Crystal & Space group & Case & Functional & Electron affinity [eV] \\
\hline
Li$_2$HgHF$_6$(100) surface & C2/m, #12 & 11.2 Å film & r²SCAN+SOC & 7.84 \\
Pt$_3$PdS$_8$ & R-3m, #166 & 2D slab, 2 layers & LDA & 5.43 \\
CaAl$_2$O$_4$ (calcium monoaluminate) & P2$_1$/m, #11 & (010)-oriented surface, 7.5 Å film & HSE06 & 1.05 \\
HgZn$_2$S$_2$Te(100) surface & Imm2, #44 & 6.0 Å film & PBEsol & 3.92 \\
Li$_3$Tl$_2$Br$_5$(010) surface & C2/m, #12 & 8.3 Å film & GAM & 2.61 \\
GaAlAsSb(010) surface & Pmc2$_1$, #26 & 7.2 Å film & PBEsol & 4.21 \\
MgGeO$_3$ (magnesium metagermanate) & P2$_1$/m, #11 & 2D slab, 1 layer & PBEsol+D3(BJ) & 3.94 \\
Cd$_3$HgS$_2$Te$_2$(11-20) surface & P3m1, #156 & 6.5 Å film & AM05 & 3.70 \\
BiAlO$_3$ & - & (100)-cut slab, about 8 Å thick (on the ordered crystal's own axes), with Sc for the outermost Bi & r2SCAN & 3.04 \\
BaAl$_2$S$_4$ (barium aluminum sulfide) & I422, #97 & (100)-oriented surface, 7.7 Å film & r2SCAN & 2.61 \\
GaAl3N2P2 & Cm & (010) surface, 8.6 Å film & HSE06 & 3.48 \\
Hf3ZrS2Se6 & Pm & sheet, 2 layers & HSE06+D3 & 4.98 \\